low-cristobalite SiO2 (101) facet carrying trimethylsilyloxy groups at 2.4/nm² and OH at 2.4/nm², N atom (in a molecule with no bond to the surface; bonded to 2 C and Sn; one of 3 alike) of intact adsorbed Sn(NMe2)4, surface concentration Γ = 0.61 nm⁻²; r²SCAN ΔSCF on r²SCAN+rVV10 geometries (remark: its lab check passed, but had no case like this; one of several forms of this termination; at best metastable, as a reacted form is lower); core-level N 1s binding energy (from the vacuum level of the adsorbate-free surface, calibrated to one measured line) 402.84 eV
CsCl-type ruthenium aluminide, P_Ru defect; r²SCAN (remark: not checked against measurements); relaxation volume 1.9 Å³; slope of the formation energy with tensile biaxial strain in the (001) plane -28 meV/%; slope of the formation energy with tensile strain under uniaxial stress along [100] -10 meV/%
m-hafnium oxide, Sr_Hf-V_O associate, at the O site with 3 Hf neighbors (average distance 2.08 Å), spin moment 0 μB in the +2 charge state and 1 μB in the +1 charge state, with the +2 charge state in a metastable structure; r²SCAN (remark: may be a broken-symmetry spin state; one charge is never the lowest (negative U); one charge would lose its carrier to a band; such values missed their lab check); relaxation energy (charge +1, from the geometry of charge +2) 0.40 eV
Si at the Σ3(111)[1-10] coherent twin boundary in fcc Al, substituted for Al, areal solute concentration 1.21 atoms/nm²; PBEsol + Landauer transport (remark: the same calculation in r2SCAN missed its lab check on pure metals' clean boundaries; the solute hardly binds there; the solute's site lies off the boundary plane; may not be converged); specific resistance added to the clean boundary's 0.026 fΩ m²; specific resistance 0.158 fΩ m²; mean electron reflection probability 18.9 %; Landauer conductance per area 1.194 ×10¹⁵ S/m²
clean (101) facet of anatase-phase TiO2, ordered monolayer of the phosphonic acid C11H23O3P (R-PO(OH)2 → RPO3H* + H*, R = undec-10-enyl, H* on a surface anion), 2-molecule cell, 5.17 molecules/nm²; rev-vdW-DF2 (remark: not checked against measurements; protons moved, so the layer isn't quite the equation's product); reaction energy per molecule (from the uncoated surface and the gas, negative if favourable) -2.64 eV; reaction energy per area (from the uncoated surface and the gas, negative if favourable) -13.6 eV/nm²
the reaction SiI2CH3* → CH3* + SiI2* on Si-terminated HfSi(210) (axes b < c < a); rev-vdW-DF2 (remark: this method missed its lab check; only an estimate, as no saddle converged); activation barrier from the adsorbed reactant 1.94 eV
perovskite CaTiO3 with 1 Zn and 2 Nb both substituting for Ti per 8 formula units, lowest-energy configuration found, zero stress, space group P1, pseudocubic axes a ≤ b ≤ c, single-domain response at 0 K and constant strain; LDA (remark: the same calculation in r2SCAN+rVV10 missed its lab check; the cell is polar, so this may be a frozen ferroelectric's response; r2SCAN+rVV10 overestimates undoped CaTiO3's permittivity); lowest principal static permittivity 75.7; middle principal static permittivity 138; highest principal static permittivity 197
yttrium at the Σ9 (221)[1-10] symmetric tilt grain boundary in fcc copper, Γ = 1/0.77 atoms/nm²; r²SCAN (remark: not checked against measurements); free-surface segregation energy from a substitutional site in bulk Cu (negative if bound) (solute at its most stable site on either fracture surface) -1.96 eV
bare (110)-oriented rutile GeO2 surface, etch step *GeF + HF(g) → *GeF-F + H (on 1 O) (HF splitting its H-F bond; once the site has reacted with 1 HF), in-plane cell area of 1.07 nm²; r²SCAN+rVV10 (remark: other bonds change too; sensitive to the slab's thickness); Ge-F distance at the transition state (a bond that the reaction forms) 2.32 Å; F-H distance at the transition state (a bond that the reaction breaks) 1.03 Å
bare α-Al2O3(1-102), etch step *OH + *OH → *O + H2O(g) (H2O forming from OH and a neighbouring OH; once the site has reacted with 2 HF), 1.22 nm² cell; HSE06-D3(BJ)//r²SCAN+rVV10 (remark: not checked against measurements; the initial surface may have a lower form); activation barrier 1.63 eV
interstitial Hf in amorphous W2C, inserted into the largest voids, then relaxed, average over sites; RPBE on r²SCAN geometries (remark: not checked against measurements; a learned potential made the glass; an estimate, as the glass settled further at some sites; the glass settled further at some sites); solution energy (against bulk Hf) 0.10 eV
Ge(110):H (1 H per top Ge), etch step (*Ge)(*GeH)GeCl2 + HCl(g) → (*Ge)GeCl3 + *GeH2 (HCl breaking the Ge-Ge chain bond; once the site has reacted with 1 HCl), in-plane cell area of 1.36 nm²; rev-vdW-DF2//r²SCAN+rVV10 (remark: not checked against measurements); adsorption energy before reaction (negative if bound) -0.30 eV; reaction energy (from the separated reactants to the product, at the best site found) 0.66 eV
nitrogen vacancy near the Si3N4/GaN(1-100) interface, at a depth of 0.5 Å in the GaN from interface 2, with 3 Ga + 1 Si as nearest neighbors; HSE06 (remark: one site in one model); net spin moment (charge state 0) 1 μB; shortest distance across the vacancy, Si-Ga (charge state 0) 2.90 Å; largest Hirshfeld spin of one atom, on Ga (charge state 0) 0.19 μB
AlCTi2 (P63/mmc, hexagonal), He bound to the Ti vacancy, He next to 3 Ti, one Al atom moved from its own site to a site of Ti, including the vacancy's formation, He taken from He gas, removed Ti referred to the pure element; r²SCAN+rVV10 on rescaled r²SCAN geometries (remark: not checked against measurements); solution energy (without zero-point energy) 5.23 eV; solution energy (with zero-point energy from r2SCAN) 5.29 eV
Si nitride Si-N scission by H3PO4 (Si(NH2)2(OH)-NHSiH3 cluster, aqueous phase), associative attack at 1 molar etchant, with 2 more water molecules included explicitly; ωB97M-V/SMD//B3LYP-D4 (remark: this method missed its lab check; the change with temperature is unreliable; probably overstates the barrier, as another protonated group would leave first; another path, with a much lower barrier, may be taken instead; ωB97M-V's Si-N barriers are far below those from measured etch rates); Gibbs energy barrier at 80 °C (largest rise from the reactants or any minimum reached first) 47.2 kJ/mol; log10 of the Eyring rate per bond in s⁻¹ (80 °C, 1 mol/L of etchant) 5.9; Gibbs energy barrier at 160 °C (largest rise from the reactants or any minimum reached first) 49.0 kJ/mol; log10 of the Eyring rate per bond in s⁻¹ (160 °C, 1 mol/L of etchant) 7.0
a single Mo adatom at an A step (with a square microfacet) of Au(111); RPBE (remark: the same calculation in r2SCAN+rVV10 missed its lab check on barriers; the adatom is metastable, as it's lower once it enters or rearranges the surface); hopping barrier on the upper terrace 0.111 eV; hopping barrier along the step's foot 0.503 eV; barrier for descending the step by a hop, from its upper edge 0.423 eV; Ehrlich-Schwoebel barrier by a hop (descent saddle less terrace saddle) 0.269 eV; barrier for descending the step by exchange, from its upper edge 0.001 eV; Ehrlich-Schwoebel barrier by exchange (descent saddle less terrace saddle) -0.154 eV